Computed values

HSE06 predicts that near-interface N_O in an a-SiO2/a-InGaZnO4 stack (0.8 Å into the amorphous InGaZnO4 from interface 1, at a site bonded to 1 Ga + 1 In + 1 Si, Fermi level at the VBM of amorphous InGaZnO4, against N2 molecules and O2 molecules) (remark: one site in one model; includes a wider rearrangement of the stack; not checked against measurements) has an E_form(q = +1) of 2.87 eV.
HSE06 predicts that interstitial oxygen near the interface between amorphous HfO2 and the underlying amorphous InGaZn4O7 (0.3 Å into the amorphous HfO2 from interface 2, bonded to 1 O at charge +2, bonded to 1 Hf + 1 In + 1 Zn at charge -2, Fermi level at the VBM of amorphous InGaZn4O7, against O2 molecules) (remark: one site in one model; includes a wider rearrangement of the stack; not converged with the cell's size; its depth differs with its charge; not checked against measurements) has an E_form(q = +2) of -1.51 eV.
optB88-vdW//rev-vdW-DF2 predicts that OOH on PF3/Ru(0001) at a precoverage of 2.9 PF3/nm² (surface cell area 1.02 nm²) (remark: the same calculation in rev-vdW-DF2 missed its lab check on clean surfaces; an adsorbed state may be short-lived) has a ΔE_form (ref. H2O(g) and H2(g)) of 2.48 eV.
r2SCAN gives a near-interfacial C_i defect in the SiO2-on-4H-SiC(11-20) structure (1.3 Å into the amorphous SiO2 from interface 2, bonded to 1 C + 1 H + 1 O + 1 Si at charge +2, bonded to 1 O + 2 Si at charge -2, Fermi level at the VBM of 4H-SiC, against graphite) (remark: one site in one model; the defect moves or rebonds away from this site; not checked against measurements) an E_form(q = +2) of 2.31 eV, an E_form(q = +1) of 3.05 eV and an E_form(q = 0) of 3.03 eV.
rev-vdW-DF2 gives CH2C(CH2)NCHCHN adsorbed on Al-terminated NiAl(100) (remark: this method missed its lab check) an energy of formation from CH4(g), NH3(g) and H2(g) of 3.18 eV.
HSE06 predicts that O_i in a-In-Zn-O (In:Zn = 5:1) (relative to (1/2)O2 with EF at the CB minimum, site whose relaxed q = 0 state is a peroxy group, bonds in Å: first O to Zn 1.95 and In 2.36, second O to Zn 2.12 and In 2.15) (remark: a learned potential made the glass; not checked against measurements, and a related check on crystals missed; a single hole may be bound too weakly; one site in one model; includes a lasting rearrangement of the glass) has an E_form, charge state -1 of 0.57 eV.
HSE06 predicts that the O interstitial near the interfaces of a HfO2/SiO2/Si(110) gate stack (1.6 Å into the amorphous HfO2 from interface 3, the second interface of SiO2 with HfO2, bonded to 2 Hf + 1 O at charge 0, bonded to 3 Hf at charge -2, Fermi level at the VBM of Si, against O2 molecules) (remark: one site in one model; not checked against measurements) has an E_form(q = 0) of 1.21 eV.
r²SCAN+rVV10//rev-vdW-DF2 gives Co(PF3)4 adsorbed on CoSi2(110) exposing both Co and Si atoms (remark: the same calculation in rev-vdW-DF2 missed its lab check; some starts fell apart, so it may be short-lived) a formation energy (reference phases: Co(s), HF(g), PH3(g), H2(g)) of -8.41 eV.